DFT results

K5AgAs2 (space group R-3m, No. 166) by r²SCAN -> electron effective mass 0.22 mₑ
AuS2Cl (space group C2221, No. 20) by PBEsol+D3 -> electron effective mass 0.43 mₑ
CuFeBr2I2 (space group P1), -1% biaxial strain in the (001) plane by r2SCAN+rVV10 -> electron effective mass 4.65 mₑ
SiO2 (space group C2/m, No. 12) by HSE06 -> electron effective mass 0.64 mₑ; vs expt.: SiO2 (amorphous): electron mass = 0.5 m_e (film, tunnelling effective mass, thermally grown thin oxide, Fowler-Nordheim tunnelling)
Y3Lu3Ta2O14 (space group C2, No. 5) by PBEsol -> electron effective mass 1.19 mₑ
BaYLiSe3 (space group P21/m, No. 11) by r²SCAN -> electron effective mass 0.45 mₑ
La2GeCl2 (space group R-3m, No. 166), +2.4% biaxial strain in the (0001) plane by rev-vdW-DF2 -> electron effective mass 0.43 mₑ
Hg6TeS3Se2, freestanding sheet, +2.4% biaxial strain in its plane by PBEsol -> electron effective mass 0.21 mₑ